Calculated properties

α-cristobalite SiO₂(101) surface with 4.9 single silanol groups per nm², O atom (in GeH3O3; bonded to H and O; accepting an H bond from O, donating an H bond to O) of the adsorbed product of the step O-GeH3* + O3 → O-GeH2(OOOH)* (earlier: Ge2H6 binds at O-H and loses GeH3 as GeH4; GeH3 = germyl), adsorbed at a surface density of 0.61 × 10¹⁴ per cm² by HSE06 ΔSCF on r²SCAN+rVV10 geometries (remark: its lab check passed, but had no case like this; the product may have lower forms) => E_B(O 1s) (adsorbate-free surface E_vac = 0, calibrated to one experimental line) 539.57 eV, O 1s binding energy shift relative to the substrate peak 1.62 eV
bare β-Si₃N₄ (0001) surface, O atom (bonded to C, and to Si of the surface) of intact adsorbed HCOOH, adsorbed at a surface density of 0.67 × 10¹⁴ per cm² by r²SCAN ΔSCF on r²SCAN+rVV10 geometries (remark: its lab check passed, but had no case like this; the surface is metastable, as it has a lower form; at best metastable, as a reacted form is lower) => E_B(O 1s) (adsorbate-free surface E_vac = 0, calibrated to one experimental line) 537.48 eV
hydroxylated m-HfO₂(-111) surface with terminal OH, bridging OH and H₂O coverages of 2.3, 2.3 and 2.3 nm⁻², surface O atom (bonded to H and Hf, and to Mg of the adsorbate; level with the adsorbate-free surface's top heavy atom) beside the adsorbed product of the step O-H* + MgCp2 → O-Mg(C5H5)* + CpH, adsorbed at a surface density of 0.76 × 10¹⁴ per cm² by r²SCAN ΔSCF on r²SCAN+rVV10 geometries (remark: its lab check passed, but had no case like this; the product may have lower forms) => E_B(O 1s) (adsorbate-free surface E_vac = 0, calibrated to one experimental line) 535.88 eV, O 1s binding energy shift relative to the substrate peak 1.14 eV, initial-state component of the O 1s binding energy shift with respect to the substrate line -0.16 eV, O 1s core-level shift from the substrate line (final-state part only) 1.30 eV
amorphous InGaZnO₄ surface at a coverage of 6.9 OH per nm², surface O atom (bonded to Ga, and to Zr of the adsorbate; 0.4 Å below the adsorbate-free surface's top heavy atom) beside the adsorbed product of the step O-H* + O-Zr(NEtMe)3* → (O)2Zr(NEtMe)2* + HNEtMe (earlier: Zr(NEtMe)4 binds at O-H and loses NEtMe as HNEtMe), adsorbed at a surface density of 0.86 × 10¹⁴ per cm² by HSE06 ΔSCF on r²SCAN+rVV10 geometries (remark: its lab check passed, but had no case like this; one small patch, and a learned potential made the glass; the surface is metastable, as it has a lower form; the product may have lower forms) => E_B(O 1s) (adsorbate-free surface E_vac = 0, calibrated to one experimental line) 534.52 eV, O 1s binding energy shift relative to the substrate peak -0.01 eV